Within PBEsol+D3(BJ), N substituting for S (site 3 of 5) in Rb4In2S5 in P-1 (10% N) (remark: doubtful) is found to have a calculated widest gap in the density of states around EF of 1.264 eV.

A neutral O vacancy (6-fold site) in Ba3Y2MoO9 in P-3m1 (30-atom cell) was studied in DD-r²SCANH (remark: doubtful: a hybrid seldom loses a moment, so this one has probably kept a false state from its start), where its calculated widest gap in the density of states around EF equals 2.226 eV, its calculated HOMO-LUMO energy gap ΔEHL equals 0.000 eV, its M_tot per cell equals 0.000 Bohr magnetons and its maximum local spin moment equals 0.231 Bohr magnetons.

P incorporated on the Se sublattice (P(Se)) in Sn₂PtSe₆ in No. 162 (1 in 18) was studied in HLE16 (remark: doubtful), where its calculated widest gap in the density of states around EF equals 0.481 eV.

A neutral Cu interstitial in NaRa2O6At in Fm-3m (30-atom cell) was studied in HSE06, where its calculated widest gap in the density of states around EF equals 2.634 eV and its calculated HOMO-LUMO energy gap ΔEHL equals 0.000 eV.